First-principles data

GAM gives barium oxide (BaO2) (Cmcm, #63) (uniaxial strain ε = -2.4% along [010]) an E_strained − E_unstrained of 0.422 meV/atom and a uniaxial stress σ (positive in tension) of -0.120 GPa.

DFT (PBEsol) gives LiAgAl2TeSe3 (Cm, #8) an electron band mass of 0.19 m_0.